Calculated properties

Q: What does GGA-PBE give for VMoTe2 [P-3m1] (remark: doubtful)?
A: The theoretical density is 7.792 g/cm3, the mean nearest-neighbor separation is 2.707 Å, the unit-cell parameter a is 4.371 Å, the c-axis lattice parameter is 5.178 Å and the mean bond length between the Te site and its 6 nearest neighbours is 2.836 Å.

Task: estimate the GGA-PBEsol result for CsCd<sub>4</sub>P<sub>3</sub> [R-3m, No. 166].
Answer: theoretical density 5.546 g/cm3, mean nearest-neighbor separation 2.708 Å, unit-cell parameter a 4.345 Å, c-axis lattice parameter 37.12 Å and mean bond length between the Cs site and its 12 nearest neighbours 3.763 Å

Q: What does GGA-PBEsol give for ZnGeSi2N4 [#82]?
A: The theoretical density is 4.638 g/cm3, the mean nearest-neighbor separation is 1.857 Å, the unit-cell parameter a is 4.691 Å, the c-axis lattice parameter is 8.141 Å and the mean bond length between the Zn site and its 4 nearest neighbours is 2.121 Å.

Q: What does GGA-PBEsol give for SnO2 [P6422]?
A: The theoretical density is 3.680 g/cm3, the mean nearest-neighbor separation is 1.934 Å, the unit-cell parameter a is 5.980 Å, the c-axis lattice parameter is 6.588 Å and the mean bond length between the Sn site and its 4 nearest neighbours is 1.934 Å.
When SnO2 (tetragonal, P42/mnm) is measured, the density is 7 g/cm³.

Q: What does GGA-PBEsol give for MnNiSe<sub>2</sub> [P-3m1, No. 164]?
A: The theoretical density is 7.122 g/cm3, the mean nearest-neighbor separation is 2.493 Å, the unit-cell parameter a is 3.637 Å, the c-axis lattice parameter is 5.528 Å and the mean bond length between the Mn site and its 8 nearest neighbours is 2.609 Å.

Task: estimate the GGA-PBE result for LaBiAl<sub>2</sub>O<sub>6</sub> [I-42m, No. 121].
Answer: theoretical density 7.461 g/cm3, mean nearest-neighbor separation 2.037 Å, unit-cell parameter a 5.371 Å, c-axis lattice parameter 7.683 Å and mean bond length between the Bi site and its 4 nearest neighbours 2.474 Å

Task: estimate the GGA-PBE result for K2NiF4-type Ba<sub>2</sub>RuO<sub>4</sub> [I4/mmm, No. 139].
Answer: theoretical density 6.645 g/cm3, mean nearest-neighbor separation 2.239 Å, unit-cell parameter a 4.021 Å, c-axis lattice parameter 13.59 Å and mean bond length between the Ba site and its 9 nearest neighbours 2.821 Å
When it is measured, a = 3.99, c = 13.43 Å (K2NiF4 type, powder, synthesised at 65 kbar and 1200 C, x-ray diffraction).

Task: estimate the GGA-PBE result for Cd<sub>6</sub>S<sub>5</sub>Se [C2/m, No. 12].
Answer: theoretical density 5.985 g/cm3, mean nearest-neighbor separation 2.724 Å, unit-cell parameter a 12.36 Å, b 5.534 Å, c-axis lattice parameter 7.815 Å and β angle of the conventional unit cell 108.4 deg

Q: What does GGA-PBEsol give for TiCo [P4/nmm]?
A: The theoretical density is 6.800 g/cm3, the mean nearest-neighbor separation is 2.455 Å, the unit-cell parameter a is 3.006 Å, the c-axis lattice parameter is 5.774 Å and the mean bond length between the Co site and its 9 nearest neighbours is 2.551 Å.

Task: estimate the GGA-PBE result for ZrSiN2 [P4/mmm].
Answer: theoretical density 5.329 g/cm3, mean nearest-neighbor separation 2.247 Å, unit-cell parameter a 3.178 Å, c-axis lattice parameter 4.545 Å and mean bond length between the Si site and its 6 nearest neighbours 2.256 Å

Q: What does GGA-PBE give for TaInB<sub>4</sub> [Pmmm, No. 47]?
A: The theoretical density is 9.113 g/cm3, the mean nearest-neighbor separation is 2.021 Å, the unit-cell parameter a is 3.074 Å, the b is 3.782 Å, the c-axis lattice parameter is 5.312 Å and the mean bond length between the In site and its 12 nearest neighbours is 2.609 Å.

Task: estimate the rev-vdW-DF2 result for Re<sub>4</sub>S<sub>2</sub>SeTe<sub>5</sub> [P3m1, No. 156].
Answer: theoretical density 9.630 g/cm3, mean nearest-neighbor separation 2.586 Å, unit-cell parameter a 3.343 Å and mean bond length between the Re site and its 6 nearest neighbours 2.630 Å

Task: estimate the GGA-PBE result for In<sub>3</sub>AsSb<sub>2</sub> [P3m1, No. 156].
Answer: theoretical density 5.365 g/cm3, mean nearest-neighbor separation 2.774 Å, unit-cell parameter a 4.590 Å, c-axis lattice parameter 11.24 Å and mean bond length between the In site and its 4 nearest neighbours 2.812 Å

Task: estimate the GGA-PBEsol result for LiAlO<sub>2</sub> (lithium aluminate) [P6<sub>3</sub>/mmc, No. 194].
Answer: theoretical density 2.798 g/cm3, mean nearest-neighbor separation 1.799 Å, unit-cell parameter a 2.871 Å, c-axis lattice parameter 10.96 Å and mean bond length between the Li site and its 2 nearest neighbours 1.757 Å
When LiAlO2 (γ, P41212) is measured, the density is 2.55 g/cm³.

Q: What does r²SCAN+D3(BJ) give for Al3B5P8 [P3m1]?
A: The theoretical density is 2.725 g/cm3, the mean nearest-neighbor separation is 2.050 Å, the unit-cell parameter a is 3.270 Å, the c-axis lattice parameter is 25.19 Å and the average P-site bond length (first coordination sphere) is 2.131 Å.

Task: estimate the GGA-PBE result for Au4Ga4Se6TeS [Amm2].
Answer: theoretical density 4.627 g/cm3, mean nearest-neighbor separation 2.445 Å, unit-cell parameter a 6.313 Å, b 11.44 Å, c-axis lattice parameter 16.90 Å and mean bond length between the Au site and its 10 nearest neighbours 3.255 Å

Task: estimate the GGA-PBEsol result for Cd<sub>2</sub>ZnN<sub>2</sub> [I4/mmm, No. 139].
Answer: theoretical density 7.303 g/cm3, mean nearest-neighbor separation 2.064 Å, unit-cell parameter a 3.377 Å, c-axis lattice parameter 12.69 Å and mean bond length between the Cd site and its 5 nearest neighbours 2.404 Å

Task: estimate the rVV10 result for SnSc<sub>2</sub>Te<sub>4</sub> [R-3m, No. 166].
Answer: theoretical density 5.380 g/cm3, mean nearest-neighbor separation 2.987 Å, unit-cell parameter a 4.275 Å, c-axis lattice parameter 42.06 Å and mean bond length between the Sn site and its 6 nearest neighbours 3.192 Å

Q: What does rev-vdW-DF2 give for LiAuTaBr<sub>6</sub> [R3, No. 146]?
A: The theoretical density is 5.908 g/cm3, the mean nearest-neighbor separation is 2.579 Å, the unit-cell parameter a is 6.768 Å, the c-axis lattice parameter is 18.37 Å and the average Br-site bond length (first coordination sphere) is 2.643 Å.

Task: estimate the r²SCAN+D3(BJ) result for Hf<sub>3</sub>Se<sub>2</sub>S<sub>4</sub> [P-1, No. 2].
Answer: theoretical density 6.509 g/cm3, mean nearest-neighbor separation 2.559 Å, unit-cell parameter a 6.338 Å, b 6.339 Å, c-axis lattice parameter 7.012 Å and mean bond length between the Hf site and its 6 nearest neighbours 2.577 Å

Q: What does GGA-PBEsol give for ordered Hg<sub>0.5</sub>Zn<sub>0.5</sub> [P-6m2, No. 187]?
A: The theoretical density is 11.61 g/cm3, the mean nearest-neighbor separation is 2.806 Å, the unit-cell parameter a is 3.241 Å, the c-axis lattice parameter is 4.182 Å and the mean bond length between the Hg site and its 12 nearest neighbours is 3.024 Å.

Task: estimate the GGA-PBEsol result for Ca<sub>3</sub>Ce<sub>3</sub>Sn<sub>2</sub> [Pmmm, No. 47].
Answer: theoretical density 5.790 g/cm3, mean nearest-neighbor separation 3.251 Å, unit-cell parameter a 4.603 Å, b 5.067 Å, c-axis lattice parameter 9.567 Å and mean bond length between the Ce site and its 12 nearest neighbours 3.390 Å

Q: What does GGA-PBEsol give for MoWO<sub>5</sub> [Amm2, No. 38]?
A: The theoretical density is 6.511 g/cm3, the mean nearest-neighbor separation is 1.898 Å, the unit-cell parameter a is 3.784 Å, the b is 3.742 Å, the c-axis lattice parameter is 12.96 Å and the mean bond length between the Mo site and its 5 nearest neighbours is 1.924 Å.

Task: estimate the GGA-PBEsol result for InF3 [R-3c] (started as R32).
Answer: theoretical density 4.777 g/cm3, mean nearest-neighbor separation 2.079 Å, unit-cell parameter a 5.340 Å, c-axis lattice parameter 14.51 Å and minimum In–neighbor distance d<sub>min</sub> 2.079 Å
In experiments on it, the density is 4.39 g/cm³ (hexagonal, 298 K) and a = 5.419, c = 14.43 Å (VF3 type).

Task: estimate the GGA-PBEsol result for GaSb (gallium antimonide) [Pa-3, No. 205] (pressurized to 2 GPa).
Answer: theoretical density 6.339 g/cm3, mean nearest-neighbor separation 2.627 Å and minimum Ga–neighbor distance d<sub>min</sub> 2.627 Å
When GaSb (F-43m) at ambient pressure is measured, the density is 5.61 g/cm³ (300 K).

Task: estimate the PBE+D3(BJ) result for Janus PtSSe.
Answer: theoretical density 9.203 g/cm3, mean nearest-neighbor separation 2.452 Å, unit-cell parameter a 3.678 Å, c-axis lattice parameter 4.714 Å and mean bond length between the Pt site and its 6 nearest neighbours 2.463 Å

Task: estimate the GGA-PBEsol result for Ti<sub>2</sub>MnFe [P4/mmm, No. 123].
Answer: theoretical density 6.832 g/cm3, mean nearest-neighbor separation 2.535 Å, unit-cell parameter a 2.926 Å, c-axis lattice parameter 5.862 Å and mean bond length between the Ti site and its 8 nearest neighbours 2.536 Å

Task: estimate the GGA-PBEsol result for LiGaC [F-43m, No. 216].
Answer: theoretical density 4.744 g/cm3

Task: estimate the GGA-PBE result for Rb<sub>2</sub>AuInBr<sub>6</sub> [Fm-3m, No. 225].
Answer: theoretical density 4.662 g/cm3, mean nearest-neighbor separation 2.999 Å, unit-cell parameter a 11.11 Å and mean bond length between the Br site and its 2 nearest neighbours 2.777 Å

Q: What does GGA-PBE give for Cs<sub>2</sub>CuAlCl<sub>6</sub> [P4/mmm, No. 123]?
A: The theoretical density is 3.409 g/cm3, the mean nearest-neighbor separation is 2.614 Å, the unit-cell parameter a is 4.947 Å, the c-axis lattice parameter is 11.32 Å and the average Cl-site bond length (first coordination sphere) is 2.426 Å.

Q: What does GGA-PBEsol give for ordered Sc<sub>0.25</sub>Ga<sub>0.75</sub>N [Pm-3m, No. 221] (ε<sub>biax</sub> = +0.5% in the (110) plane)?
A: The theoretical density is 6.395 g/cm3, the mean nearest-neighbor separation is 2.157 Å, the shortest center-to-vertex distance in the Sc coordination polyhedron is 2.157 Å, the longest Sc–neighbour distance in the first coordination sphere is 2.165 Å and the ε<sub>⊥</sub> (normal to the (110) plane) is -0.262 %.

Task: estimate the GGA-PBEsol result for GaBAs2 [P3m1].
Answer: theoretical density 5.356 g/cm3, mean nearest-neighbor separation 2.197 Å, unit-cell parameter a 3.658 Å, c-axis lattice parameter 12.33 Å and average As-site bond length (first coordination sphere) 2.253 Å